First-principles data

PBEsol ΔSCF on r2SCAN+rVV10 geometries gives a surface Hf atom (bonded to 6 O, and to O of the adsorbate; 0.8 Å below the adsorbate-free surface's top heavy atom; one of 2 alike) beside reacted hexafluoroacetylacetone (enol) (split into C5HF6O2 (on Hf) and H (on O)) on bare (1̄11) surface of monoclinic HfO₂ (coverage 0.76 × 10¹⁴ cm⁻²) (remark: its lab check passed, but had no case like this; its calibration, in a metal, may not carry over; other products may be lower; less sure for a transition metal in a compound) a BE(Hf 4f7/2) relative to E_vac of the surface prior to adsorption (single-line experimental calibration) of 21.10 eV.